Computed values

At the SevenNet-l3i5 (machine-learned potential) level, Cu2MgGeS2Te2 (C2) shows a Voigt–Reuss–Hill shear modulus of 16.80 GPa, a polycrystalline Young's modulus (Hill) of 46.02 GPa, a VRH Poisson's ratio of 0.369, a longitudinal wave velocity of the polycrystalline aggregate of 4.165 km/s, a transverse sound velocity vt of the polycrystalline aggregate of 1.896 km/s and a ΘD (elastic) of 220.2 K.
At the r2SCAN level, SrPdAl₂ (#11) shows a calculated bandgap energy of 0.00 eV.
At the r2SCAN level, WMo₂ (#2) shows a lattice parameter along the a axis of 2.739 Å, a unit-cell parameter b of 5.245 Å, a c of 6.884 Å, a calculated density of 13.17 g/cc, an average nearest-neighbor distance of 2.735 Å and a distance from molybdenum to the closest atom in its first coordination shell of 2.735 Å.
According to QSGW, TiSiO₄ (#88) (+3% uniaxial strain along [110]) has a calculated bandgap energy of 5.00 eV.
Measurements on VPt3 (phase not stated) at ambient pressure find an ordered moment of 1 μB (for V, 1.7 K, atomically ordered). According to LDA, L12 VPt₃ (at 1.5 GPa) has an electronic DOS in a window of about ±0.2 eV centered on the Fermi energy of 1.077 states/eV per atom, a spin polarization P close to the Fermi level of 74.59 % and a max. atomic spin moment ms of 1.258 Bohr magnetons.
According to r2SCAN, NbV₂P (#63) has an average volume per atom of 14.0 Å³/atom.
According to MGGAC, Rb₂CuNiCl₆ (#164) has a calculated bandgap energy of 0.00 eV.
At the r2SCAN level, BeCdPb₂As₄ (#82) (-3.6% uniaxial strain along [110], other dimensions held) shows an electronic DOS in a window of about ±0.2 eV centered on the Fermi energy of 0.053 states/eV per atom, an E_strain of 11.26 meV/atom and a longitudinal stress in uniaxial tension (+) or compression (−) of -3.799 GPa.
According to rVV10, C6H3Cl2NO2 (P21/m) (at 2 GPa) (remark: doubtful: two programs disagree under rVV10) has an electron effective mass m* of 2.14 mₑ.
According to MACE-MPA-0 (machine-learned potential), Ba₂Ca₄TiO₈ (#139) has a stiffness matrix element C44 of 30.89 GPa, a VRH Poisson's ratio of 0.288, a longitudinal wave velocity of the polycrystalline aggregate of 6.043 km/s, a transverse sound velocity vt of the polycrystalline aggregate of 3.299 km/s and a ΘD (elastic) of 426.7 K.
According to PBEsol, La4SeS4 (C2/m) has an electronic DOS in a window of about ±0.2 eV centered on the Fermi energy of 0.468 states/eV per atom.
According to r2SCAN, MgHgZn₂Te₄ (#160) has a formation energy from the elements of -0.57 eV atom⁻¹.
At the r2SCAN+rVV10 level, Mo₂O₂ICl₇ (#1) (+1.5% biaxial strain in the (100) plane) shows a calculated direct gap Eg,dir of 0.794 eV.
According to PET-OMat-S (machine-learned potential), Cd₂NiC₁₀N₄O₈H₁₄Cl₄ (#2) (remark: without LO-TO splitting) has a maximum zone-center phonon frequency (no LO-TO splitting) of 3382 cm-1.
According to SG4, La₄Ni₆Pt₂SiGe₇ (#121) has an electronic DOS in a window of about ±0.4 eV centered on the Fermi energy of 0.594 states/eV per atom.
According to PBEsol, Ba₂HfBiO₆ (#2) has an average volume per atom of 15.3 Å³/atom.
According to PBEsol, LiZnBN₂ (#119) (remark: without LO-TO splitting) has a maximum zone-center phonon frequency (no LO-TO splitting) of 1705 cm-1.
At the MACE-MPA-0 (machine-learned potential) level, Ru₂In₃Pb (#69) shows an average volume per atom of 22.3 Å³/atom.
According to MACE-MPA-0 (machine-learned potential), Sc₁₂AlSn₃ (#123) (remark: without LO-TO splitting) has a maximum zone-center phonon frequency (no LO-TO splitting) of 225 cm-1.
According to r2SCAN, Ta₂WMoCo₈ (#156) has a formation energy from the elements of -0.03 eV atom⁻¹.
According to PBEsol, CaPd4O8 (R-3m) has a formation energy from the elements of -0.84 eV atom⁻¹.
According to r2SCAN, Fe₂Co₄AlSi (#129) (on the lattice of Fe2Co4AlGa) has an electronic DOS in a window of about ±0.4 eV centered on the Fermi energy of 0.204 states/eV per atom, a spin polarization P close to the Fermi level of 67.03 % and a max. atomic spin moment ms of 3.011 Bohr magnetons.
According to rev-vdW-DF2, CuCl₂ (#12) (on the lattice of CuBr2) has a net magnetic moment μ of 0.32 μB per atom.
According to PBEsol, Ag₆ZnGa (#187) (remark: doubtful: the k-mesh, or the interpolation on it, may be too coarse) has an electronic DOS in a window of about ±0.2 eV centered on the Fermi energy of 0.282 states/eV per atom.
At the HSE06 level, wolframite-type InTaO₄ shows an onset of the high-absorption region (α ≥ 10/μm) of 5.691 eV, a R(589 nm) of 12.20 %, a real refractive index (589 nm) of 2.074, a k (589 nm) of 0.000, a real refractive index (193 nm) of 3.135 and a k (193 nm) of 0.752.
According to PBEsol, Pt2NiAl3 (P-4m2) (at 4 GPa) has an average volume per atom of 15.9 Å³/atom.
According to r2SCAN+D3(BJ), LaInCl₆ (#15) (on the lattice of YInCl6) (remark: doubtful) has a harmonic mean of the directional hole effective masses of 2.464 mₑ.
At the r2SCAN+rVV10 level, Ge2Bi2S5 (P-3m1) (+2.4% biaxial strain in the (0001) plane) shows a median optical transition energy of 2.904 eV, an E_strain of 8.786 meV/atom and a ⟨σ∥⟩ (tension positive) of 2.545 GPa.
According to PET-MAD-S 1.6 (machine-learned potential), SrAgAs (I41md) has a bulk modulus B0 of 53 GPa.
According to r2SCAN+SOC, CsRbCd₂SbAs (#38) (remark: doubtful: it includes the strain energy of another functional's geometry) has a formation energy from the elements of -0.53 eV atom⁻¹.
According to HSE06, TiNb₄C₄ (#87) (-1% uniaxial strain along [110]) has a calculated bandgap energy of 0.00 eV.
According to r2SCAN, ZrNi4S4 (I-42m) has an electronic DOS in a window of about ±0.2 eV centered on the Fermi energy of 0.850 states/eV per atom, a Voigt–Reuss–Hill shear modulus of 22.99 GPa, a polycrystalline Young's modulus (Hill) of 64.40 GPa, a stiffness matrix element C11 of 144.6 GPa, a stiffness matrix element C12 of 80.64 GPa and a stiffness matrix element C13 of 94.84 GPa.